First-principles data

Cr migration by the vacancy mechanism in TaSi2 [P6222] (on Ta's site, paired with a vacancy of Ta) was studied in PBEsol on r2SCAN geometries (remark: not checked against measurements), where its vacancy–solute binding energy, positive for attraction equals 0.25 eV.
Within HSE06, a Si vacancy near the interface of HfO2/SiO2 on Si0.75Ge0.25(001) pseudomorphically strained to Si (interface 4 (SiO2 at the lower (001) face of Si0.75Ge0.25), 3.1 Å into Si0.75Ge0.25, bonded to 2 Ge + 2 Si) (remark: one site in one model; a nearby site is lower; a lower state of another sort isn't counted; not converged with the cell's size; this method missed its lab check) is found to have a vertical trap level above E_V of Si0.75Ge0.25, charge state 0 → -1 of 0.81 eV, a structural relaxation energy after vertical charging, q = 0 to q = -1 of 0.47 eV, a vertical trap level above E_V of Si0.75Ge0.25, charge state -1 → 0 of 0.05 eV, a structural relaxation energy after vertical charging, q = -1 to q = 0 of 0.29 eV and a mass-weighted structural difference between the equilibrium geometries in charge states 0 and -1 of 11.3 amu^½ Å.
an O dangling bond (backed by one Si) with F in place of the O near the interface of SiO2 on Si0.75Ge0.25(001) strained to Si (at a depth of 5.4 Å in amorphous SiO2 from interface 1) was studied in HISS (remark: one site in one model; not checked against measurements), where its passivation ΔE referenced to molecular F2 and O2, midgap Fermi level of Si0.75Ge0.25, negative if exothermic equals -3.15 eV.
an isolated Ag adatom on strained Ir(111) (in-plane ε_xx = ε_yy = −3%) was studied in RPBE (remark: the same calculation in r2SCAN+rVV10 missed its lab check on metal adatoms), where its adsorption energy referenced to the isolated gas-phase atom (negative if bound) equals -1.979 eV.
MoO on Si-terminated Mo3Si(110) with 14.8 preadsorbed Si atoms per nm² (1.35 nm² of surface per periodic cell) was studied in rev-vdW-DF2 (remark: this method missed its lab check on clean surfaces; the surface itself rearranges; an adsorbed state may be short-lived; the layer has a lower arrangement that the search missed), where its formation energy, ΔE_form, using solid Mo, H2O gas and H2 gas as references equals -0.37 eV and its adsorption energy difference from the bare surface (positive if weaker) equals -0.28 eV.
The reaction As-As + HF → As-F + H-As of one molecule with one As-As bond in non-crystalline As2Se3 (mean of representative bonds, n = 3) was studied in r2SCAN on r2SCAN+rVV10 geometries (remark: barely checked against measurements; a learned potential made the glass; probably about 0.2 eV too low, to judge by coupled cluster on molecules; at some sites a higher saddle may lie on the way), where its transition-state energy relative to the gas-phase molecule and pristine glass equals 1.60 eV and its E_a (from the molecule's lowest state next to the bond) equals 1.74 eV.
Within r2SCAN+rVV10//rev-vdW-DF2, the step N2H4* + O* → NH2NH* + OH* on Ru(0001) with a preadsorbed O coverage of 5.9 nm⁻² (1.02 nm² of surface per periodic cell) (remark: the same calculation in rev-vdW-DF2 missed its lab check on clean surfaces' barriers) is found to have an E_a relative to separately adsorbed reactants of 0.39 eV.
The band of the Al-O stretch of OH bonded to two Al (one mode per cell) at the reacting site after the step O-SiMe3* + AlMe3 → O-AlMe2* + SiMe4 (earlier: SiMe3(NMe2) binds at O-H and loses NMe2 as HNMe2) on surface-hydroxylated α-Al2O3(0001) with bridge-bonded OH at an areal density of 15.3 nm⁻² (cell covering 1.4 square nanometres) was studied in PBEsol (remark: the product may have lower forms), where its bond length averaged over the stretching bonds equals 1.820 Å.
Within BEEF-vdW on rev-vdW-DF2 geometries, an ordered monolayer of the alkyne C20H38 (R-C≡CH → RCC* + ½ H2, R = octadecyl) on bare Pt(111) (5 molecules per nm², 1 per cell) (remark: not checked against measurements) is found to have a monolayer formation energy per molecule from the uncoated substrate and the vapor (negative values favorable) of -1.57 eV and a work function of the surface without the monolayer of 5.92 eV.
AlH(CH3) adsorbed on the I-precovered (5.2 nm⁻²), Al/Sc-terminated Al3Sc(111) surface (1.16 nm² of surface per periodic cell) was studied in rev-vdW-DF2, where its shortest bond from adsorbate Al to surface Al equals 2.65 Å, its nearest surface Sc distance from adsorbate Al equals 3.20 Å, its nearest surface Al distance from adsorbate H equals 1.75 Å, its Al–C bond distance in the adsorbate equals 1.96 Å, its C–H bond distance in the adsorbate equals 1.10 Å and its Al–H bond distance in the adsorbate equals 1.75 Å.
the aqueous first transition state for cleaving the Si-O bond of Si(OSiH3)F2-OSiH3 (a SiO2 cluster) by acid hydrolysis involving H3O⁺ (no further explicit waters, etchant at 1 mol/L, associative path; at this point: Si-O forms and H transfer) was studied in ωB97M-V/SMD//B3LYP-D4, where its Si-O Wiberg bond order (bond to the leaving group) equals 0.55, its IAO net charge q(Si) of the central atom equals 2.06 e, its leaving O atom charge (IAO) equals -0.80 e and its Wiberg bond order of the Si–O bond being formed equals 0.20.
the gas-phase protolysis Ta(CH3)2(NH2)Cl2 + NH3 → Ta(CH3)(NH2)2Cl2 + CH4 was studied in CCSD(T)//ωB97X-D3(BJ) (remark: the same calculation in ωB97M-V missed its lab check on activation energies; its basis overbinds saddles with such heavy atoms, so the barrier is probably too low), where its Δ‡H at 298 K (singlet PES, referenced to separated reactants) equals 49.3 kJ/mol.